DFT results

| Crystal | Case | Functional | Remark | Result |
|---|---|---|---|---|
| amorphous In-Ga-Zn-O (In:Ga:Zn = 4:1:1) | Ga atom (bonded to 5 O; 3.59 Å from the defect) at interstitial H (charge +1; as a hydroxyl; nearest metals In at 2.3 Å, In at 2.6 Å, Zn at 2.6 Å, In at 2.6 Å and In at 2.8 Å) | HSE06 on r2SCAN geometries | such values missed their lab check; a learned potential made the glass | quadrupole coupling C_Q of ⁷¹Ga 6.5 MHz |
| gas-phase dissociative electron attachment e⁻ + AuMe → Au⁻ + CH3 | - | B2GP-PLYP-D3(BJ)//ωB97X-D3(BJ) | not checked against measurements | thermochemical threshold energy at 0 K 0.49 eV |